| Formula | Symmetry | Case | Theory | Mean outward shift of the defect site's first shell of neighbours [Å] | Largest shift of a host atom [Å] |
|---|---|---|---|---|---|
| Zr₄YO₉ | P1 | neutral vacant O site (site 2 of 9), 28 atoms per supercell | r²SCAN | -0.053 | 0.241 |
| Cu₃Ni₃S₈ | R3̄m | neutral vacant Ni site, 28 atoms per supercell | r²SCAN | 0.008 | 0.126 |